| Compound | Symmetry | Method | Result |
|---|---|---|---|
| CdMnCr4Se8 | F-43m, cubic | DFT-r2SCAN | site-resolved magnetic moment (Mn) 4.26 μ_B; site-resolved magnetic moment (Cr) 2.99 μ_B |
| ZrZn3 | Pmmn, orthorhombic | DFT-r2SCAN | computed band-gap energy 0.0 eV |
| K2NaFeO3 | Cmme, orthorhombic | r2SCAN+U | number of electrons in occupied 3p states per K atom 6.0; band center ε_3p − E_VBM of occupied K states -13.15 eV; number of electrons in occupied 3d states per Fe atom 5.8; band center ε_3d − E_VBM of occupied Fe states -4.58 eV; number of electrons in occupied 2p states per O atom 5.3; band center ε_2p − E_VBM of occupied O states -1.67 eV |
| Pt4Ge3Si | Pm, monoclinic | DFT-r2SCAN | mean Bader charge on platinum atoms -0.76 e; mean Bader charge on germanium atoms 0.62 e; mean Bader charge on silicon atoms 1.18 e |
| RbNi2Se3 | R-3m, rhombohedral | r2SCAN shifted to the HSE06 gap | computed absorption onset relative to the band gap 0.07 eV; direct absorption edge (α = 10 μm⁻¹) 1.42 eV; α at 589 nm (direct transitions only) 32 per μm; theoretical maximum power conversion efficiency of a 0.5 μm thick solar cell from direct absorption 29.9 % |
| Sr4Zn2AlSi5 | P-6m2 | DFT-r2SCAN | plasma energy ħω_p 3.76 eV; rms electron group velocity at E_F 5.90 ×10⁵ m/s; ρ_0λ product 22.2 ×10⁻¹⁶ Ω m²; minimum plasma frequency 0.31 eV; ω_p,max 4.60 eV; ρλ along the most favorable axis 14.8 ×10⁻¹⁶ Ω m² |
| MgMnPt4Ga2 | C2/m, monoclinic | DFT-r2SCAN | size of the Mn NMR quadrupolar coupling C_Q 6.75 MHz; highest Mn NQR frequency 2.00 MHz; principal EFG component V_zz at the Ga site 0.76 ×10²¹ V/m²; η_Q(Ga) 0.06; size of the Ga NMR quadrupolar coupling C_Q 3.15 MHz; highest Ga NQR frequency 1.58 MHz |
| MgNbRu2 | P4/mmm, tetragonal | DFT-r2SCAN | formation energy from the elements -0.3 eV/atom |